First-principles data

Task: estimate the transition-state theory on ωB97M-V//r2SCAN+rVV10 result for SiH2I2 adsorbed on a full inhibitor layer of (dimethylamino)trimethylsilane (bound by SiMe3(NMe2) + H* → SiC3H9* + C2H7N; 0.7 per nm²) on methylated a-SiO2 (SiOCH model) with 2.8 Si-CH3 and 1.4 OH per nm² (in-plane cell area 1.45 nm²) (remark: not checked against measurements; one patch of a glass that a learned potential made; the slab may have a lower form; with estimated vibrations).
Answer: base-10 logarithm of the rate constant for desorption of the intact molecule in s⁻¹ at 250 °C 12.1

Task: estimate the transition-state theory on rev-vdW-DF2//r2SCAN+rVV10 result for tetrakis(dimethylamido)molybdenum adsorbed on a full inhibitor layer of aniline (bound by aniline → C6H6N* + ½ H2; 4.5 per nm²), less one molecule per cell, on bare (100) face of TiN (in-plane cell area 1.78 nm²) (remark: not checked against measurements; with estimated vibrations).
Answer: base-10 logarithm of the rate constant for desorption of the intact molecule in s⁻¹ at 150 °C 11.9